Calculated properties

compound  space group  method  remark  magnetic moment per atom [Bohr magnetons per atom]
InCr4NiSe8  F-43m  DFT-PBEsol  doubtful  0.77